Calculated properties

hexagonal Cu$_3$Sn (P6$_3$/mmc), substitutional Au impurity at the Sn site, dopant: Au, 25% by DFT-r2SCAN → density of electronic states g(E) within roughly 0.4 eV on either side of the Fermi level 0.275 states/eV per atom
cubic YCu$_6$O$_8$Cl (Fm$\bar{3}$m), substitutional Zn impurity at the Cu site, substituted fraction x = 1/12 by r2SCAN+rVV10 → density of electronic states g(E) within roughly 0.4 eV on either side of the Fermi level 0.401 states/eV per atom
NbMo11Al4 (Amm2), neutral Mo vacancy (site 5 of 6), 32-atom cell by r2SCAN+SOC → density of electronic states g(E) within roughly 0.4 eV on either side of the Fermi level 0.539 states/eV per atom
BaRh2P2 (I4/mmm), Ir substituting for Rh, 1 in 10 by rev-vdW-DF2 → density of electronic states g(E) within roughly 0.4 eV on either side of the Fermi level 0.661 states/eV per atom
Sr8Pd5Au (I-4), neutral Au interstitial, 28-atom cell by r2SCAN+D3(BJ)-ATM → density of electronic states g(E) within roughly 0.4 eV on either side of the Fermi level 0.443 states/eV per atom
tetragonal Sc$_{12}$TiAl$_3$ (P4/mmm) by SG4 → density of electronic states g(E) within roughly 0.4 eV on either side of the Fermi level 1.313 states/eV per atom
hexagonal ZrCr$_6$Ge$_6$ (P6/mmm) by DFT-HSE06 → density of electronic states g(E) within roughly 0.4 eV on either side of the Fermi level 0.468 states/eV per atom
beta-LiSn (I41/amd) by DFT-PBEsol → density of electronic states g(E) within roughly 0.4 eV on either side of the Fermi level 0.282 states/eV per atom
Ag9Ga2Sn (P4/mmm), Cd substituting for Ag (site 2 of 4), 1 in 18 by LAK (remark: doubtful) → density of electronic states g(E) within roughly 0.4 eV on either side of the Fermi level 0.287 states/eV per atom
cubic MnRuNiGa (F$\bar{4}$3m) by HISS → density of electronic states g(E) within roughly 0.4 eV on either side of the Fermi level 0.287 states/eV per atom, spin polarisation in the vicinity of the Fermi level 16.57 %, maximum spin magnetic moment on a single atom 4.120 μB
Fe4MnSi7 (I4/mmm), middle pair by DFT-PBEsol → density of electronic states g(E) within roughly 0.4 eV on either side of the Fermi level 0.446 states/eV per atom, spin polarisation in the vicinity of the Fermi level 17.01 %, cell spin magnetic moment 7.679 μB, maximum spin magnetic moment on a single atom 2.956 μB, defect–defect interaction energy (negative if attractive) 0.506 eV
orthorhombic Y$_5$Ni$_2$Sn (Fmmm), neutral Sn antisite on the Ni site, supercell size: 32 atoms by HISS → density of electronic states g(E) within roughly 0.4 eV on either side of the Fermi level 0.717 states/eV per atom
cubic Mo$_3$Ir (Pm$\bar{3}$n), substitutional Pb impurity at the Ir site, dopant: Pb, 6.25% by DFT-HSE06 → density of electronic states g(E) within roughly 0.4 eV on either side of the Fermi level 0.870 states/eV per atom
trigonal ordered Hf$_{0.75}$Zr$_{0.25}$S$_{1.75}$Te$_{0.25}$ (P3m1), substitutional Se impurity at the S site (site 4 of 7), substituted fraction x = 1/28 by rVV10 → density of electronic states g(E) within roughly 0.4 eV on either side of the Fermi level 0.195 states/eV per atom
orthorhombic Ti$_2$TaMoS$_8$ (Imm2), neutral Ta antisite on the Ti site, supercell size: 24 atoms by TM → density of electronic states g(E) within roughly 0.4 eV on either side of the Fermi level 0.510 states/eV per atom
hexagonal LaCoNi (P$\bar{6}$m2), substitutional Au impurity at the Co site, substituted fraction x = 1/8 by DFT-HSE06 → density of electronic states g(E) within roughly 0.4 eV on either side of the Fermi level 0.407 states/eV per atom
Ta$_2$AlC MAX phase (P6$_3$/mmc), substitutional Cr impurity at the Al site, substituted fraction x = 1/8 by HSE12s → density of electronic states g(E) within roughly 0.4 eV on either side of the Fermi level 0.291 states/eV per atom, spin polarisation in the vicinity of the Fermi level 6.86 %, maximum spin magnetic moment on a single atom 4.028 μB
hexagonal Ti$_7$Nb$_3$Ga$_3$Sb$_3$ (P$\bar{6}$2m) by r2SCAN+SOC (remark: doubtful: the average over energy may be far from the value at the Fermi level itself, and can even change the other way) → density of electronic states g(E) within roughly 0.4 eV on either side of the Fermi level 0.783 states/eV per atom
tetragonal MgY$_2$Al (P4/mmm), neutral missing Al atom, supercell size: 32 atoms by DFT-PBEsol → density of electronic states g(E) within roughly 0.4 eV on either side of the Fermi level 0.813 states/eV per atom
TiNb2Ru6Al3 (C2/m), Ga substituting for Al (site 2 of 2), 1 in 6 by DFT-HSE06 → density of electronic states g(E) within roughly 0.4 eV on either side of the Fermi level 0.357 states/eV per atom
Mg4YAu5 (P4/mmm), Ga substituting for Au (site 1 of 3), 1 in 20 by DFT-r2SCAN → density of electronic states g(E) within roughly 0.4 eV on either side of the Fermi level 0.345 states/eV per atom
orthorhombic Ca$_2$NiZn$_7$ (C222) by DFT-HSE06 (remark: doubtful) → density of electronic states g(E) within roughly 0.4 eV on either side of the Fermi level 0.350 states/eV per atom
orthorhombic Sr$_2$Ga$_3$ (Cmcm), neutral H in an interstitial position, supercell size: 50 atoms by DFT-HSE06 → density of electronic states g(E) within roughly 0.4 eV on either side of the Fermi level 0.463 states/eV per atom
orthorhombic platinum digermanide (PtGe$_2$) (Pnnm), (110) slab, d$_{slab}$ = 16.9 Å by DFT-r2SCAN → density of electronic states g(E) within roughly 0.4 eV on either side of the Fermi level 0.327 states/eV per atom
HfVPd3Te10 (P1), neutral tellurium vacancy (Vac_Te) (site 9 of 10), 30-atom cell by DFT-r2SCAN → density of electronic states g(E) within roughly 0.4 eV on either side of the Fermi level 0.473 states/eV per atom, spin polarisation in the vicinity of the Fermi level 13.36 %, cell spin magnetic moment 2.141 μB, maximum spin magnetic moment on a single atom 1.517 μB
monoclinic ordered Zr$_{0.5}$Ti$_{0.5}$Se$_{1.5}$Te$_{0.5}$ (Pm) by TM → density of electronic states g(E) within roughly 0.4 eV on either side of the Fermi level 0.325 states/eV per atom
orthorhombic Y$_4$BiTe$_3$ (Cmmm) by optB88-vdW → density of electronic states g(E) within roughly 0.4 eV on either side of the Fermi level 0.529 states/eV per atom
cubic ZrCoZnIn (F$\bar{4}$3m) by r2SCAN+rVV10 → density of electronic states g(E) within roughly 0.4 eV on either side of the Fermi level 0.442 states/eV per atom
tetragonal indium metal (In) (I4/mmm), Bi at a substitutional site, substituted fraction x = 1/32 by r2SCAN+SOC → density of electronic states g(E) within roughly 0.4 eV on either side of the Fermi level 0.397 states/eV per atom
tetragonal WRu$_2$Pt (P4/mmm), neutral Ru antisite on the Pt site, supercell size: 32 atoms by r2SCAN-L → density of electronic states g(E) within roughly 0.4 eV on either side of the Fermi level 0.614 states/eV per atom
rhombohedral Au$_2$CuSn (R3m), substitutional Zn impurity at the Au site (11-fold site), dopant: Zn, 3.85% by TM (remark: doubtful) → density of electronic states g(E) within roughly 0.4 eV on either side of the Fermi level 0.297 states/eV per atom
rhombohedral La$_8$GeTe$_4$S$_3$ (R$\bar{3}$m), neutral missing S atom, supercell size: 32 atoms by DFT-r2SCAN → density of electronic states g(E) within roughly 0.4 eV on either side of the Fermi level 0.512 states/eV per atom